r2SCAN meta-GGA gives an YGe(100) slab in Pnma, orthorhombic (film thickness 7.9 Å) a calculated band gap of 0.00 eV. Experiment gives bulk YGe (Cmcm) a band gap of 0 eV (metallic, no gap).